Computed values

Q: What does r²SCAN with hybrid band edges give for an a-Si<sub>0.9</sub>Mg<sub>0.1</sub>O<sub>1.9</sub>/1L-MoS<sub>2</sub> gate stack (remark: a learned potential made the glass; this method failed its lab check)?
A: The conduction band lineup (Si<sub>0.9</sub>Mg<sub>0.1</sub>O<sub>1.9</sub> measured from MoS<sub>2</sub>) is 2.899 eV and the valence band lineup (MoS<sub>2</sub> measured from Si<sub>0.9</sub>Mg<sub>0.1</sub>O<sub>1.9</sub>) is 3.879 eV.

Q: What does r²SCAN+rVV10 with HSE06 band edges give for a D8m V<sub>5</sub>Si<sub>3</sub>(110) contact on tetragonal InGaAs<sub>2</sub>(100) [zincblende (110)] (remark: this method failed a lab check: a barrier's change between two metals on one substrate)?
A: The barrier height Φ<sub>Bn</sub> is -0.16 eV and the barrier height Φ<sub>Bp</sub> is 0.71 eV.

Q: What does r²SCAN+rVV10 with HSE06 band edges give for 1L-WSe<sub>2</sub> in contact with NbS<sub>2</sub> (remark: this method failed a lab check: a barrier's change between two contacts, against spectra)?
A: The barrier height Φ<sub>Bn</sub> is 1.906 eV and the barrier height Φ<sub>Bp</sub> is -0.157 eV.

Q: What does r²SCAN with HSE06 band edges give for RhTe2 on 6H-SiC(000-1) (remark: this method failed its lab check)?
A: The barrier height Φ<sub>Bn</sub> is 0.80 eV and the barrier height Φ<sub>Bp</sub> is 2.11 eV.